Crystal	Space group	Functional	Remark	Result
Cu1 Hf1 Se3 Tl1	Cmcm	HSE06, on r²SCAN's cells	-	HSE06 gap's slope with pressure -6.0 meV per GPa
Au1 F4 Tl1	P4/mbm	HSE06, on r²SCAN's cells	-	HSE06 gap's slope with pressure -245.9 meV per GPa
CsNa2Pb2Cl7	I4/mmm	HSE06, on r²SCAN's cells	-	HSE06 gap's slope with pressure -147.4 meV per GPa; slope of the HSE06 band gap with the logarithm of the volume 3.01 eV
Br6 Li1 Rb2 Rh1	Fm-3m	HSE06, on r²SCAN+rVV10's cells	-	HSE06 gap's slope with pressure -18.2 meV per GPa
Li1 N3	R-3m	HSE06, on r²SCAN's cells	-	HSE06 gap's slope with pressure -62.7 meV per GPa; slope of the HSE06 band gap with the logarithm of the volume 2.35 eV
Al1 As2 Na3	Ibam	HSE06, on r²SCAN's cells	-	HSE06 gap's slope with pressure 175.0 meV per GPa
As2 Ba2 Be1	Cmce	HSE06, on r²SCAN's cells	-	HSE06 gap's slope with pressure -43.3 meV per GPa
Cd1 Cs1 La1 Te3	Cmcm	HSE06, on r²SCAN+rVV10's cells	-	HSE06 gap's slope with pressure -119.5 meV per GPa; slope of the HSE06 band gap with the logarithm of the volume 2.21 eV
Cs2PtI6	Fm-3m	HSE06, on r²SCAN+rVV10's cells	-	HSE06 gap's slope with pressure -208.7 meV per GPa
Cs2 I6 Si1	Fm-3m	HSE06, on r²SCAN+rVV10's cells	-	HSE06 gap's slope with pressure -230.3 meV per GPa
CsHoZnSe3	Cmcm	HSE06, on r²SCAN+rVV10's cells	4f levels left out	HSE06 gap's slope with pressure -74.7 meV per GPa; slope of the HSE06 band gap with the logarithm of the volume 2.13 eV
Cs3PtI	Pm-3m	HSE06, on r²SCAN+rVV10's cells	-	HSE06 gap's slope with pressure -415.5 meV per GPa